Simulation summary

elementary step CO₂* + * → CO* + O* on CoSi₂(111) with Si termination | RPBE//rev-vdW-DF2 (remark: not checked against measurements) | reaction energy at infinite separation of the adsorbed species -0.35 eV
amorphous Si₃N₄ surface with 4.3 NH₂ nm⁻² and 4.3 NH nm⁻², reaction NH2* + CF3C2H4SH → C3H4F3S* + NH3, surface cell area 1.16 nm² | optB88-vdW//r2SCAN+rVV10 (remark: not checked against measurements; its edge-sharing tetrahedra may be unusually reactive; one patch of a glass that a learned potential made; the slab has a lower form) | ΔE_rxn (separated reactants → adsorbed products) -1.01 eV | ΔE_r for non-interacting reactants going to non-interacting products -0.44 eV | energy of desorption of the volatile product 0.57 eV
Mo(110) with a terrace F coverage of 0.9 nm⁻², etch step *Mo + *F → MoF(g) (the Mo is an adatom, and takes F from the terrace), 1.12 nm² supercell | r2SCAN+rVV10 (remark: not checked against measurements) | ΔE to the adsorbed final state, prior to desorption 0.19 eV | ΔE_rxn with the product adsorbed in its lowest-energy form found -0.12 eV
SiH₂CH₃* → CH₃* + SiH₂* on W(110) | rev-vdW-DF2 (remark: not checked against measurements) | reaction energy at infinite separation of the adsorbed species 0.00 eV
pristine Co(0001), reaction [C4H9S]* + MoO2Cl2 → Cl* + [C4H9S]MoO2Cl* at a full inhibitor layer of butanethiol (bound by BuSH → C4H9S* + ½ H2; 6.1 per nm²), less one molecule per cell,, surface cell area 1.47 nm² | optB88-vdW//r2SCAN+rVV10 (remark: not checked against measurements) | ΔE_rxn (separated reactants → adsorbed products) -1.43 eV | ΔE_r for non-interacting reactants going to non-interacting products 1.07 eV
the reaction Al(CH3)2Cl* → Al(CH3)2* + Cl* on Rh(211) | rev-vdW-DF2 (remark: this method puts whole depositions too far uphill) | reaction energy at infinite separation of the adsorbed species -0.58 eV
RuH(PF₂)(PF₃)₂* → RuH(PF₂)(PF₃)* + PF₃* on Ru(0001) | r2SCAN+rVV10//rev-vdW-DF2 (remark: this method puts whole depositions too far uphill) | reaction energy at infinite separation of the adsorbed species -0.09 eV
reaction CN* → C* + N* on Si-terminated tetragonal MoSi2(112) | RPBE//rev-vdW-DF2 (remark: not checked against measurements; the surface itself rearranges) | reaction energy at infinite separation of the adsorbed species 0.36 eV
clean α-Al₂O₃(0001), etch step (*F)2(*O)3AlF → the surface without it + AlF3(g) (AlF3 leaving; once the site has reacted with 3 HF), 1.37 nm² supercell | ωB97M-V//r2SCAN+rVV10 (remark: not checked against measurements; other bonds change too) | reaction energy including product desorption 5.97 eV | E_des(product) 4.68 eV
SiH₂CH₃* → CH₃* + SiH₂* on HfSi(210) (Si-term., b < c < a) | optB88-vdW//rev-vdW-DF2 (remark: not checked against measurements) | reaction energy at infinite separation of the adsorbed species 0.67 eV
the reaction Ti(NH2)Br* → Ti(HBr)(NH)* on N/Ti-terminated TiN(100) | optB88-vdW//rev-vdW-DF2 (remark: this method puts whole depositions too far uphill) | reaction energy at infinite separation of the adsorbed species 2.93 eV
decomposition of surface-bound CHC to surface-bound C2 and hydrogen adatom on Ni(111) | r2SCAN+rVV10//rev-vdW-DF2 (remark: not checked against measurements) | reaction energy at infinite separation of the adsorbed species 0.42 eV
the reaction CHCHCHCCHO* → CCHCHCCHO* + H* on Ir(111) | r2SCAN+rVV10//rev-vdW-DF2 (remark: not checked against measurements) | reaction energy at infinite separation of the adsorbed species -0.08 eV
Hf(NH₃)Cl₄* dissociation to Hf(NH₂)Cl₄* + H* on the HfN(100) surface exposing both Hf and N | RPBE//rev-vdW-DF2 (remark: this method puts whole depositions too far uphill; the program warned about an electronic state) | reaction energy at infinite separation of the adsorbed species -0.68 eV
otherwise H-covered 4H-SiC(000-1) with bilayer steps, reaction H(g) + NH2* → NH* + H2(g) (abstraction by a radical) at a surface Si atom at a step's edge, a neighbouring Si bears H, 2.62 nm² cell | RPBE//r2SCAN+rVV10 (remark: not checked against measurements) | energy change on going from the separated reactants to the separated products 0.03 eV
Ti(CH₃)Cl₃_ads → Ti(CH₂)Cl₃_ads + H_ads on silicon-terminated TiSi₂(111) with the C54 structure | r2SCAN+rVV10//rev-vdW-DF2 (remark: this method puts whole depositions too far uphill) | reaction energy at infinite separation of the adsorbed species 0.08 eV